Computed values

Pt3Ga (I4/mcm), (101) surface, 4.5 Å film; r2SCAN; surface energy 1.65 J/m2
YHfSb (100) (P4/nmm), film thickness 8.5 Å; HSE12s (remark: doubtful: it includes the strain energy of another functional's geometry); surface energy 1.43 J/m2
β-strontium hafnium sulfide (100), film thickness 14.1 Å; PBEsol; surface energy 0.65 J/m2
La3Au2Ag3 (10-10) (P-62m), film thickness 12.9 Å; HSE06 (remark: doubtful: it includes the strain energy of another functional's geometry); surface energy 1.11 J/m2
gallium sesquisulfide (010) (Cm), film thickness 7.3 Å; PBEsol; surface energy 0.33 J/m2
Y3PdZn3Si2 (10-10) (P-62m), film thickness 11.7 Å; r²SCAN+SOC; surface energy 1.48 J/m2
TiNb3CN3 (11-20) (R3m), film thickness 7.7 Å; r2SCAN (remark: doubtful: it includes the strain energy of another functional's geometry); surface energy 2.63 J/m2
Sc3TaNb2C6 (C2/m), (010) surface, 14.3 Å film; PBEsol; surface energy 3.23 J/m2
TiRuPtAl (110) (P4mm), film thickness 4.4 Å; PET-OMat-S (machine-learned potential); surface energy 1.62 J/m2
Mg3Ga (11-20) (P-6m2), film thickness 7.9 Å; HISS (remark: doubtful: it includes the strain energy of another functional's geometry); surface energy 0.67 J/m2
Ga3Al2P4Sb (010) (Imm2), film thickness 4.0 Å; HSE06 (remark: doubtful: it includes the strain energy of another functional's geometry); surface energy 0.62 J/m2
Sc4GaGeC2 (11-20) (P-6m2), film thickness 4.9 Å; PBEsol; surface energy 1.59 J/m2
InGa4P5 (11-20) (R3m), film thickness 3.9 Å; LDA (remark: doubtful: it includes the strain energy of another functional's geometry); surface energy 0.77 J/m2
KTl (11-20) (P6_3/mmc), film thickness 10.7 Å; r²SCAN+SOC (remark: doubtful: it includes the strain energy of another functional's geometry); surface energy 0.31 J/m2
CoPtNi5 (11-20) (R3m), film thickness 6.4 Å; PBEsol; surface energy 2.42 J/m2
NaBeP (11-20) (P6_3/mmc), film thickness 3.7 Å; r2SCAN; surface energy 0.88 J/m2
La6GeSe5 (010) (C2/m), film thickness 12.8 Å; PET-OMAD-S (machine-learned potential); surface energy 0.69 J/m2
Ti4Co3 (0001) (P6_3/m), film thickness 10.5 Å; MS-B86bl (remark: doubtful: it includes the strain energy of another functional's geometry); surface energy 2.31 J/m2
V2Se3 (010) (Cm), film thickness 10.3 Å; r2SCAN (remark: doubtful: the reference from which the result counts may be unsound); surface energy -0.35 J/m2
BaZnAl3 (100) (I-4m2), film thickness 6.7 Å; MACE-MPA-0 (machine-learned potential); surface energy 0.71 J/m2
MgYCu2 (110) (Fm-3m), film thickness 4.6 Å; r2SCAN; surface energy 1.13 J/m2
Ti2Ta2NbRu5 (110) (P4/mmm), film thickness 8.6 Å; PBEsol; surface energy 2.63 J/m2
AuBi (110) (Fm-3m), film thickness 6.2 Å; r2SCAN; surface energy 0.50 J/m2
IrSbTe (001) (P2_13), film thickness 6.4 Å; r2SCAN; surface energy 0.98 J/m2
CrPt3 (0001) (P6_3/mmc), film thickness 11.2 Å; HSE06 (remark: doubtful: it includes the strain energy of another functional's geometry); surface energy 1.63 J/m2
ZrNbGa (100) (P4/nmm), film thickness 9.6 Å; PBEsol; surface energy 2.29 J/m2
CuGe2P3 (010) (Cc), film thickness 11.3 Å; GAM (remark: doubtful: it includes the strain energy of another functional's geometry); surface energy 0.66 J/m2
InSnSb (P3m1), (11-20) surface, 10.7 Å film; r²SCAN+SOC (remark: doubtful: it includes the strain energy of another functional's geometry); surface energy 0.40 J/m2
LaSc2Rh9 (100) (C2/m), film thickness 8.4 Å; PET-OMAD-S (machine-learned potential); surface energy 1.71 J/m2
Ta4CN (010) (C2/m), film thickness 7.7 Å; PBEsol; surface energy 3.48 J/m2
Nb4Pt (100) (C2/m), film thickness 13.2 Å; PET-OMat-S (machine-learned potential); surface energy 2.74 J/m2
Cs2NH5 (010) (Cm), film thickness 4.4 Å; BLYP+D3(BJ); surface energy 0.23 J/m2